DFT results

a FePt$_2$Ni$_2$(11-20) slab (R3m, rhombohedral) (5.3 Å film) was studied in DFT (r2SCAN), where its net magnetization equals 1.1 μB per atom. Within DFT (r2SCAN), a Co$_3$Si(311) slab (Pm-3m, cubic) (10.4 Å film) (remark: doubtful: the cells may differ in a second way, such as a distortion that only some of them made, so their differences needn't come from the stated change) is found to have a net magnetization of 1.0 μB per atom. nickel pyrophosphate (C2/m, monoclinic) was studied in DFT (r2SCAN) (remark: not the ground state), where its net magnetization equals 0.4 μB per atom. The (110) surface of CoNi3 (P4/mmm) (6.9 Å film) was studied in DFT (LDA), where its net magnetization equals 0.9 μB per atom. Within LAK, MnFePd$_3$Ni$_3$ (P4mm, tetragonal) is found to have a net magnetization of 1.3 μB per atom. Fe$_2$Ir (C2/m, monoclinic) was studied in r2SCAN+rVV10, where its net magnetization equals 2.1 μB per atom. Within DFT-PBEsol, Y2CoNi3Si3Ge (P-4m2) is found to have a net magnetization of 0.0 μB per atom. Within hybrid DFT (HSE06), a (0001)-oriented film of MnAu$_3$ (about 9 Å thick) (remark: not the ground state) is found to have a net magnetization of 1.2 μB per atom. Within DFT-PBEsol, MgMnTeSe (Pmm2, orthorhombic) is found to have a net magnetization of 1.2 μB per atom. The (11-20) surface of FeCoNi2 (P-3m1) (7.4 Å film) was studied in r2SCAN+rVV10, where its net magnetization equals 1.6 μB per atom. Within DFT-PBEsol, NdPdGe2 (Cmcm) is found to have a net magnetization of 0.8 μB per atom. Within hybrid DFT (HSE06), a Rb$_2$Co$_2$NiS$_4$(110) slab (Fmmm, orthorhombic) (7.3 Å film) is found to have a net magnetization of 0.4 μB per atom.